DFT results

SiHCl3 adsorbed on Si-terminated Mo3Si(110) precovered with 5.9 I per nm² (1.35 nm² cell) was studied in optB88-vdW//rev-vdW-DF2 (remark: the same calculation in rev-vdW-DF2 missed its lab check on clean surfaces; it binds differently on the clean surface), where its adsorption energy relative to that on the clean surface (positive = destabilized) equals 0.15 eV.
the HI adsorbate on the Ru(0001) slab with a pre-existing adlayer of 1.9 Cp rings/nm² (A = 1.59 nm²) was studied in optB88-vdW//rev-vdW-DF2 (remark: the same calculation in rev-vdW-DF2 missed its lab check on clean surfaces; an adsorbed state may be short-lived; the clean surface's cell may differ in width), where its adsorption energy relative to that on the clean surface (positive = destabilized) equals 0.09 eV.
Mo(CH2CHCH2)Cp(CO)2 adsorbed on Mo(321) precovered with 1.8 (Cp) per nm² (A = 1.67 nm²) was studied in RPBE//rev-vdW-DF2 (remark: the same calculation in rev-vdW-DF2 missed its lab check on clean surfaces; an adsorbate's ring lies on the surface, and has nearly left its metal; it may split as it lands; an adsorbed state may be short-lived), where its adsorption energy relative to that on the clean surface (positive = destabilized) equals 1.17 eV.
Within r2SCAN+rVV10//rev-vdW-DF2, Ru(C6H6)(chd) adsorbed on Al-terminated RuAl(100) precovered with 22.3 Ru per nm² (1.61 nm² cell, chd: 1,3-cyclohexadiene) (remark: the same calculation in rev-vdW-DF2 missed its lab check on clean surfaces; the surface itself rearranges; may include the slab's own magnetism; an adsorbate's ring lies on the surface, and has nearly left its metal; it may split as it lands; the search may have missed a lower arrangement of the layer; it binds differently on the clean surface) is found to have an adsorption energy relative to that on the clean surface (positive = destabilized) of -6.26 eV.
Within r2SCAN+rVV10//rev-vdW-DF2, IrCl₃ adsorbed on Ir(111) already carrying 7.8 CH₃ adsorbates per square nanometre (A = 1.03 nm²) (remark: the same calculation in rev-vdW-DF2 missed its lab check on clean surfaces; it may split as it lands) is found to have an adsorption energy relative to that on the clean surface (positive = destabilized) of 2.15 eV.
Within optB88-vdW//rev-vdW-DF2, COOH adsorbed on the Rh(111) surface with 1.9 preadsorbed acetylacetonate ligands per nm² (1.57 nm² cell, acac: acetylacetonate) (remark: the same calculation in rev-vdW-DF2 missed its lab check on clean surfaces; the clean surface's cell may differ in width) is found to have an adsorption energy relative to that on the clean surface (positive = destabilized) of -0.40 eV.
Within optB88-vdW//rev-vdW-DF2, SiH₂I on Ni/Si-terminated NiSi(111) with 1.9 Me-amd nm⁻² preadsorbed (1.54 nm² cell, Me-amd: N,N'-dimethylacetamidinate) (remark: the same calculation in rev-vdW-DF2 missed its lab check on clean surfaces; the layer rearranges into a higher form than its reference, and a lower one may exist; the search may have missed a lower arrangement of the layer; the clean surface's cell may differ in width) is found to have an adsorption energy relative to that on the clean surface (positive = destabilized) of -0.07 eV.
Within optB88-vdW//rev-vdW-DF2, SiI₃ adsorbed on Ni-terminated δ-Ni₂Si(100) (axes b < a < c) precovered with 13.4 Si per nm² (A = 1.05 nm²) (remark: the same calculation in rev-vdW-DF2 missed its lab check on clean surfaces; the surface itself rearranges; an adsorbed state may be short-lived) is found to have an adsorption energy relative to that on the clean surface (positive = destabilized) of 1.12 eV.